Compound & Space group & Case & Method & Remark & Result \\
\hline
orthorhombic CaLaGaSi & Amm2 & point defect Sn_Si, on 1 of 7 sublattice sites & HSE06 & - & mean density of states in a window of roughly ±0.4 eV centred on EF 0.373 states/eV per atom \\
B2 PdIn & - & point defect Cd_Pd, on 1 of 16 sublattice sites & r2SCAN & - & mean density of states in a window of roughly ±0.4 eV centred on EF 0.314 states/eV per atom \\
monoclinic Ba2Pd2LiAgZn2 & Pm & - & PBEsol & - & mean density of states in a window of roughly ±0.4 eV centred on EF 0.469 states/eV per atom; BaPdAgZn–BaPdLiZn mixing energy (R3m endmembers as reference) -6.236 meV atom⁻¹ \\
orthorhombic TiNiP & Pnma & - & HSE06 & - & mean density of states in a window of roughly ±0.4 eV centred on EF 0.438 states/eV per atom \\
hexagonal ordered LaNiSb0.5P0.5 & P-6m2 & point defect Au_Ni (next to 3 Sb), on 1 of 8 sublattice sites & TASK & - & mean density of states in a window of roughly ±0.4 eV centred on EF 0.474 states/eV per atom \\
hexagonal Zr5Pb3 & P6_3/mcm & point defect Hf_Zr (8-fold site), with 10% hafnium & WC & - & mean density of states in a window of roughly ±0.4 eV centred on EF 0.734 states/eV per atom \\
tetragonal PtNiCu2 & I-4m2 & point defect Co_Cu (site 1 of 2), with 25% cobalt & r2SCAN & doubtful: the average over energy may be far from the value at the Fermi level itself, and can even change the other way & mean density of states in a window of roughly ±0.4 eV centred on EF 0.877 states/eV per atom \\
Au5Cu4Al & P4/mmm & neutral Cu vacancy (next to 8 Au and 6 Cu), 40-atom cell & optPBE-vdW & - & mean density of states in a window of roughly ±0.4 eV centred on EF 0.290 states/eV per atom \\
rhombohedral Rh4SiP & R-3m & point defect Se_P, on 1 of 4 sublattice sites & HSE06 & - & mean density of states in a window of roughly ±0.4 eV centred on EF 0.337 states/eV per atom \\
In8N7As & Pm & neutral N vacancy (site 2 of 7), 32-atom cell & HSE12s & - & mean density of states in a window of roughly ±0.4 eV centred on EF 0.111 states/eV per atom \\
monoclinic Ta2Mo3S10 & Cm & - & r²SCAN+D3(BJ) & - & mean density of states in a window of roughly ±0.4 eV centred on EF 0.324 states/eV per atom \\
tetragonal FeRh2Al3 & P4/mmm & point defect Va_Rh^{0}, 24-site supercell & HSE06 & - & mean density of states in a window of roughly ±0.4 eV centred on EF 0.199 states/eV per atom \\
tetragonal Ta2Si & I4/mcm & point defect In_Si, on 1 of 8 sublattice sites & PBEsol & - & mean density of states in a window of roughly ±0.4 eV centred on EF 0.607 states/eV per atom \\
monoclinic ordered AgAl0.75Ga0.25Te2 & Cm & - & PBEsol & - & mean density of states in a window of roughly ±0.4 eV centred on EF 0.102 states/eV per atom; AgAlTe2–AgGaTe2 mixing energy (Pmn21 endmembers as reference) -0.171 meV atom⁻¹ \\
6R-TaSe2 & - & point defect Al_Ta (site 1 of 2), on 1 of 8 sublattice sites & r2SCAN & doubtful: the cells may differ in a second way, such as a distortion that only some of them made, so their differences needn't come from the stated change & mean density of states in a window of roughly ±0.4 eV centred on EF 0.423 states/eV per atom \\
monoclinic Zr3Ta5C8 & Cm & point defect Zr_Ta^{0} (site 3 of 5), 48-site supercell & PBEsol & - & mean density of states in a window of roughly ±0.4 eV centred on EF 0.270 states/eV per atom \\
monoclinic TiNbAl6 & C2/m & - & r2SCAN & - & mean density of states in a window of roughly ±0.4 eV centred on EF 0.308 states/eV per atom \\
monoclinic Ag2Al & P2/m & - & HSE06 & - & mean density of states in a window of roughly ±0.4 eV centred on EF 0.233 states/eV per atom \\
rhombohedral Ti2TaNbC3 & R3m & point defect Va_Ta^{0}, 28-site supercell & PBEsol & - & mean density of states in a window of roughly ±0.4 eV centred on EF 0.498 states/eV per atom \\
trigonal SnGeSi4 & P-3m1 & point defect Va_Si^{0} (site 3 of 4), 36-site supercell & optB86b-vdW & - & mean density of states in a window of roughly ±0.4 eV centred on EF 0.193 states/eV per atom \\
rhombohedral Ta2Mn3Ge & R-3m & point defect Hf_Ta, on 1 of 8 sublattice sites & optB86b-vdW & - & mean density of states in a window of roughly ±0.4 eV centred on EF 1.003 states/eV per atom; spin polarization around the Fermi energy 41.19 %; total spin magnetic moment of the cell 11.66 μ_B; maximum local spin moment 1.166 μ_B \\
cubic ZrNbW4 & F-43m & point defect Sc_Zr, on 1 of 4 sublattice sites & r2SCAN & - & mean density of states in a window of roughly ±0.4 eV centred on EF 0.455 states/eV per atom \\
rhombohedral MoRuCoSi3 & R3m & point defect Mn_Mo (4-fold site), on 1 of 6 sublattice sites & HSE06 & - & mean density of states in a window of roughly ±0.4 eV centred on EF 0.237 states/eV per atom \\
Sc4As2SeS & P2/m & neutral N interstitial, 32-atom cell & LDA & - & mean density of states in a window of roughly ±0.4 eV centred on EF 0.385 states/eV per atom \\
rhombohedral Sc2Co3Ga & R-3m & - & LDA & - & mean density of states in a window of roughly ±0.4 eV centred on EF 1.231 states/eV per atom \\
Cs2NbBr2I4 & I4/mmm & neutral Nb vacancy, 36-atom cell & HSE03 & - & mean density of states in a window of roughly ±0.4 eV centred on EF 0.446 states/eV per atom \\
rhombohedral ordered SrMg0.5Zn0.5 & R3m & point defect Cu_Mg, on 1 of 7 sublattice sites & HSE06 & - & mean density of states in a window of roughly ±0.4 eV centred on EF 0.782 states/eV per atom \\
orthorhombic NbPtB & Cmcm & - & PBEsol & - & mean density of states in a window of roughly ±0.4 eV centred on EF 0.405 states/eV per atom \\
monoclinic Ta2PdS6 & C2/m & point defect Ge_S (site 3 of 3), on 1 of 18 sublattice sites & HSE06+D3(BJ) & - & mean density of states in a window of roughly ±0.4 eV centred on EF 0.188 states/eV per atom \\
CaMg14Hf & P-6m2 & - & PBEsol & - & mean density of states in a window of roughly ±0.4 eV centred on EF 0.567 states/eV per atom \\
orthorhombic CaAuAl & Pnma & point defect Al_Ca^{0}, 24-site supercell & HSE06 & - & mean density of states in a window of roughly ±0.4 eV centred on EF 0.353 states/eV per atom \\
tetragonal PtNi3Si2 & P4mm & - & PBEsol & - & mean density of states in a window of roughly ±0.4 eV centred on EF 0.247 states/eV per atom \\